Simulation summary

A neutral H interstitial in Ca2Rh3As in R-3m (24-atom cell) was studied in SOGGA, where its near-Fermi-level density of states (DOS, window half-width ≈ 0.4 eV) equals 0.537 states/eV per atom. A neutral Co-on-Ag antisite (next to 2 Co and 6 Sn) in CoAg2CuSn4 in P2/m (32-atom cell) was studied in LDA, where its near-Fermi-level density of states (DOS, window half-width ≈ 0.4 eV) equals 0.578 states/eV per atom. Within HSE06, a neutral Zr-on-Pd antisite in Zr2Nb2Pd in I4/mmm (25-atom cell) is found to have a near-Fermi-level density of states (DOS, window half-width ≈ 0.4 eV) of 0.811 states/eV per atom. I substituting for Te in Sc6OsTe2 in P-62m (1 in 6) was studied in SG4, where its near-Fermi-level density of states (DOS, window half-width ≈ 0.4 eV) equals 0.929 states/eV per atom. Within GAM, L21 FeCo2Ge is found to have a near-Fermi-level density of states (DOS, window half-width ≈ 0.4 eV) of 0.594 states/eV per atom and a largest atomic spin magnetic moment of 3.037 μB. Y_i^× in Y3RhAl3Sn2 in No. 157 (periodic cell with 27 atoms) was studied in HSE06 (remark: doubtful: a label or description may not fit the structure that was computed), where its near-Fermi-level density of states (DOS, window half-width ≈ 0.4 eV) equals 0.367 states/eV per atom. Within HSE06, Ta substituting for Zr in Zr2WGe2 in P4/mbm (1 in 12) is found to have a near-Fermi-level density of states (DOS, window half-width ≈ 0.4 eV) of 0.280 states/eV per atom. HfMoCN in No. 157 was studied in HISS, where its near-Fermi-level density of states (DOS, window half-width ≈ 0.4 eV) equals 0.305 states/eV per atom. Ga_Pt^× in BaPtGa3 in No. 107 (periodic cell with 25 atoms) was studied in PBEsol, where its near-Fermi-level density of states (DOS, window half-width ≈ 0.4 eV) equals 0.470 states/eV per atom. Within r²SCAN, Zn_Ga in Zr4GaGe7 in No. 5 (substituted fraction x = 1/4) is found to have a near-Fermi-level density of states (DOS, window half-width ≈ 0.4 eV) of 0.234 states/eV per atom. A neutral Ag vacancy (site 1 of 4) in Ag5Al3 in P-4m2 (32-atom cell) was studied in r²SCAN, where its near-Fermi-level density of states (DOS, window half-width ≈ 0.4 eV) equals 0.252 states/eV per atom. Co_Si^× (site 1 of 3) in Co6Hf2ZrSi6 in No. 12 (periodic cell with 30 atoms) was studied in HSE06, where its near-Fermi-level density of states (DOS, window half-width ≈ 0.4 eV) equals 0.311 states/eV per atom. Within r2SCAN+rVV10, Pt_Ir in rutile-type IrO2 (substituted fraction x = 1/8) is found to have a near-Fermi-level density of states (DOS, window half-width ≈ 0.4 eV) of 0.453 states/eV per atom. Within HSE12s, Pb_Ru in B2 RuAl in No. 221 (substituted fraction x = 1/16) is found to have a near-Fermi-level density of states (DOS, window half-width ≈ 0.4 eV) of 0.376 states/eV per atom. Within PBEsol, Ba2Fe2OS2F2 in No. 139 is found to have a near-Fermi-level density of states (DOS, window half-width ≈ 0.4 eV) of 0.454 states/eV per atom, a spin polarization P close to the Fermi level of -31.73 % and a largest atomic spin magnetic moment of 3.144 μB. LiRhGa2 in Fm-3m was studied in r²SCAN, where its near-Fermi-level density of states (DOS, window half-width ≈ 0.4 eV) equals 0.360 states/eV per atom. Within HSE06, Zr4PtCu in P4/mmm is found to have a near-Fermi-level density of states (DOS, window half-width ≈ 0.4 eV) of 0.535 states/eV per atom. V_La^× (next to 8 Ge and 8 Pd) in La2Pd4Ge3As in No. 99 (periodic cell with 30 atoms) was studied in r²SCAN, where its near-Fermi-level density of states (DOS, window half-width ≈ 0.4 eV) equals 0.519 states/eV per atom. Within HSE06, Nb_V (site 2 of 2) in V2WMoSi8 in No. 10 (substituted fraction x = 1/4) is found to have a near-Fermi-level density of states (DOS, window half-width ≈ 0.4 eV) of 0.253 states/eV per atom. Within rVV10, V_S^× (site 2 of 5) in TaW3S5Se3 in No. 6 (periodic cell with 24 atoms) is found to have a near-Fermi-level density of states (DOS, window half-width ≈ 0.4 eV) of 0.321 states/eV per atom. A neutral N-on-As antisite in Ti3CAsN in P-3m1 (48-atom cell) was studied in BEEF-vdW, where its near-Fermi-level density of states (DOS, window half-width ≈ 0.4 eV) equals 0.420 states/eV per atom. N_O (6-fold site) in Ca6TaO8 in No. 139 (substituted fraction x = 1/16) was studied in PBEsol, where its near-Fermi-level density of states (DOS, window half-width ≈ 0.4 eV) equals 0.242 states/eV per atom. Zr2Fe3Ge in P63/mmc was studied in r2SCAN+rVV10, where its near-Fermi-level density of states (DOS, window half-width ≈ 0.4 eV) equals 0.500 states/eV per atom, its spin polarization P close to the Fermi level equals -4.43 % and its largest atomic spin magnetic moment equals 2.352 μB. Within r²SCAN, V_Pd^× (14-fold site) in Sc4Pd3In in No. 166 (periodic cell with 32 atoms) is found to have a near-Fermi-level density of states (DOS, window half-width ≈ 0.4 eV) of 0.655 states/eV per atom. Sr_La (site 1 of 2) in CaLa5S8 in No. 82 (substituted fraction x = 1/10) was studied in HSE06, where its near-Fermi-level density of states (DOS, window half-width ≈ 0.4 eV) equals 0.312 states/eV per atom. Within HSE06, Sr2Pb2SiGe in No. 31 is found to have a near-Fermi-level density of states (DOS, window half-width ≈ 0.4 eV) of 0.390 states/eV per atom. Within rev-vdW-DF2, a neutral Cu vacancy (16-fold site) in ScCu5 in F-43m (48-atom cell) (remark: doubtful: a label or description may not fit the structure that was computed) is found to have a near-Fermi-level density of states (DOS, window half-width ≈ 0.4 eV) of 0.514 states/eV per atom. Within LDA, V_Zr^× (site 2 of 2) in Zr6GaAl in No. 187 (periodic cell with 24 atoms) is found to have a near-Fermi-level density of states (DOS, window half-width ≈ 0.4 eV) of 0.996 states/eV per atom. Au substituting for Pd (next to 3 Pb and 6 Yb) in YbPdPb in P-62m (5.56% Au) was studied in PBEsol (remark: doubtful: the average over energy may be far from the value at the Fermi level itself, and can even change the other way), where its near-Fermi-level density of states (DOS, window half-width ≈ 0.4 eV) equals 4.338 states/eV per atom. Within HSE06, SrRuCuO5 in No. 15 is found to have a near-Fermi-level density of states (DOS, window half-width ≈ 0.4 eV) of 0.422 states/eV per atom. Within HSE06, Fe_Ir in D019 WIr3 (substituted fraction x = 1/18) is found to have a near-Fermi-level density of states (DOS, window half-width ≈ 0.4 eV) of 0.391 states/eV per atom, a spin polarization P close to the Fermi level of 0.87 %, a total spin magnetic moment of the cell of 1.649 μB and a largest atomic spin magnetic moment of 2.960 μB. Within r²SCAN, Bi_Ge in a sheet of AlGeTe3 (substituted fraction x = 1/4) is found to have a near-Fermi-level density of states (DOS, window half-width ≈ 0.4 eV) of 0.386 states/eV per atom.